{"compound": "MgCd3SeTe3", "space_group": "R3m", "system": "+3.6% shear strain between [11-20] and [0001]", "method": "hybrid DFT (HSE06)", "lowest zone-centre optic mode frequency (negative when imaginary) [cm^-1]": 24.91}
{"compound": "orthorhombic chromium silicide CrSi₂", "space_group": "Fddd, #70", "system": "ε_biax = +3% in the (001) plane, all other strains zero", "method": "DFT (r2SCAN)", "lowest zone-centre optic mode frequency (negative when imaginary) [cm^-1]": 171.1}